- Cs3RbBa4As2Sb2 (space group I4mm): hybrid DFT (HSE06) energy of mixing ΔE_mix (reference states: Cs2Ba2AsSb and Rb2Ba2AsSb, both in space group P4mm) 0.054 meV/atom
- CsRb3Ba4As2Sb2 (space group I4mm): DFT-LDA (remark: doubtful: it includes the strain energy of another functional's geometry) energy of mixing ΔE_mix (reference states: Cs2Ba2AsSb and Rb2Ba2AsSb, both in space group P4mm) 0.220 meV/atom